First-principles data

We ran PBEsol+SOC on SrFeSn2Ge [I4mm] and found that its net magnetization is 0.3 μ_B/atom.

When the copper zinc oxide CuZn<sub>4</sub>O<sub>5</sub> [Immm] is calculated with BEEF-vdW, the net magnetization is 0.1 μ_B/atom.

When ordered PbCuCrTe<sub>0.5</sub>S<sub>2.5</sub> [Pm] is calculated with HSEsol, the net magnetization is 0.5 μ_B/atom.

We ran DFT-PBEsol on the europium cobalt phosphide EuCo<sub>4</sub>P<sub>3</sub> [P4/mmm] (-1% biaxial strain in the (001) plane) and found that its net magnetization is 0.9 μ_B/atom.

We ran DFT-HSE06 on LaMnAl<sub>6</sub> intermetallic [P4/mmm] (spins alternating (001) planes) and found that its net magnetization is 0.0 μ_B/atom.

We ran MGGAC on CrPt<sub>4</sub> intermetallic [P-1] and found that its net magnetization is 0.0 μ_B/atom.

When Fe<sub>4</sub>Ir intermetallic [I4/m] is calculated with DFT-PBEsol, the net magnetization is 2.0 μ_B/atom.

We ran DFT (LDA) on Fe7Co2 [P-3m1] (+1.5% biaxial strain in the (0001) plane) and found that its net magnetization is 2.2 μ_B/atom.

When the chromium gallium selenide CrGaSe<sub>3</sub> [P2<sub>1</sub>/m] (spins ferromagnetic) is calculated with rev-vdW-DF2, the net magnetization is 0.6 μ_B/atom.

We ran DFT-PBEsol on MnFe2Pb3 [Cmmm] and found that its net magnetization is 1.4 μ_B/atom.

We ran DFT-PBEsol on Co3Pd4Ni [Pmm2] (+0.5% uniaxial strain along [010]) and found that its net magnetization is 1.0 μ_B/atom.

When FeCu<sub>12</sub>In<sub>3</sub> intermetallic [P4/mmm] is calculated with DFT-r2SCAN, the net magnetization is 0.2 μ_B/atom.

When CeFe2Al3 [P6/mmm] is calculated with DFT-r2SCAN (remark: doubtful), the net magnetization is 0.0 μ_B/atom.

We ran DFT-PBEsol on the manganese nitride Mn<sub>3</sub>N<sub>2</sub> [I4/mmm] (+1% biaxial strain in the (001) plane) (remark: not the ground state) and found that its net magnetization is 1.3 μ_B/atom.

We ran DFT-PBEsol on the chromium manganese oxide Cr<sub>3</sub>MnO<sub>8</sub> [Cm] and found that its net magnetization is 0.8 μ_B/atom.

We ran DFT-PBEsol on MnFe<sub>2</sub>Ni intermetallic [P4/mmm] (remark: doubtful) and found that its net magnetization is 0.7 μ_B/atom.

We ran WC on HfMn3Ga8 [P3m1] (at 3 GPa) and found that its net magnetization is 0.8 μ_B/atom.

We ran DFT-HSE06 on the iron nickel silicide Fe<sub>5</sub>Ni<sub>4</sub>Si<sub>3</sub> [C2/m] and found that its net magnetization is 1.2 μ_B/atom.

We ran DFT-r2SCAN on Nb2Co7 [C2/m] and found that its net magnetization is 1.0 μ_B/atom.

We ran HSEsol on AgCo4Ni3 [P3m1] (remark: doubtful: the run may have ended in a false, metastable or unconverged electronic or spin state) and found that its net magnetization is 1.3 μ_B/atom.

When the lanthanum manganese ruthenium arsenide La<sub>2</sub>MnRu<sub>3</sub>As<sub>4</sub> [P-4m2] (on the lattice of La2MnCo3As4) is calculated with DFT-PBEsol, the net magnetization is 0.2 μ_B/atom.

When the tantalum cobalt selenide TaCoSe<sub>5</sub> [Cmcm] (on the lattice of TaCoTe5) is calculated with rVV10, the net magnetization is 0.1 μ_B/atom.

When WTi<sub>5</sub>Al<sub>2</sub> intermetallic [P-4m2] is calculated with BEEF-vdW, the net magnetization is 0.1 μ_B/atom.

We ran DFT-PBEsol on Co [Fm-3m] and found that its net magnetization is 1.6 μ_B/atom. As measured, it has a saturation moment per atom of 1.7 μB (close-packed cubic).

We ran DFT-r2SCAN on the uranium ruthenium carbide U<sub>2</sub>RuC<sub>2</sub> [I4/mmm] and found that its net magnetization is 0.4 μ_B/atom.

We ran PBEsol+SOC on CaReF6 [R-3m] and found that its net magnetization is 0.4 μ_B/atom.

We ran DFT-r2SCAN on Co<sub>7</sub>Rh intermetallic [I4/mmm] and found that its net magnetization is 1.8 μ_B/atom.

We ran MS0 on URhIn intermetallic [P-62m] (+1.5% biaxial strain in the (0001) plane) and found that its net magnetization is 0.6 μ_B/atom.

We ran OFR2 on gamma′-Ni<sub>3</sub>Al (+2% biaxial strain in the (001) plane) and found that its net magnetization is 0.2 μ_B/atom. As measured, unstrained Ni3Al (Pm-3m) has a saturation moment per atom of 0.0563 μB (magnetization measurement).

We ran DFT-PBEsol on ordered Fe<sub>3</sub>Sn<sub>0.5</sub>Ge<sub>0.5</sub> [P4/mmm] and found that its net magnetization is 1.6 μ_B/atom.

We ran DFT-PBEsol on FeCo<sub>7</sub> intermetallic [Fmmm] and found that its net magnetization is 1.7 μ_B/atom.

When CsEuTe2 [P63/mmc] is calculated with PBEsol+SOC, the net magnetization is 1.5 μ_B/atom.